Crystal	Space group	Case	Method	Remark	Surface energy [J/m2]
MgIr2Zn6	R-3m, No. 166	(11-20) surface, 14.6-Å-thick slab	GGA-PBEsol	-	1.2
InAuSb2	P3m1	(11-20) surface, 8.6 Å film	r²SCAN+D4	doubtful: it includes the strain energy of another functional's geometry	0.3
Ba3SnN	P6_3/mmc, No. 194	(11-20) surface, 15.1-Å-thick slab	HSE	doubtful: it includes the strain energy of another functional's geometry	0.4
Fe3Ni5	R3m, No. 160	(11-20) surface, 6.2-Å-thick slab	N12	doubtful: it includes the strain energy of another functional's geometry	2.5
Sc3PtZn3Si2	P-62m, No. 189	(10-10) surface, 11.3-Å-thick slab	MACE-MPA-0 (machine-learned potential)	-	1.5
Sr3PdSn3Bi2	P-62m, No. 189	(10-10) surface, 21.2-Å-thick slab	MACE-MPA-0 (machine-learned potential)	-	0.4
Ba2HgAsSb	P2_1/m, No. 11	(010) surface, 9.4-Å-thick slab	GGA-PBEsol	-	0.6
LaTaN2O	Pbcm, No. 57	(010) surface, 5.6-Å-thick slab	vdW-DF	doubtful: it includes the strain energy of another functional's geometry	1.4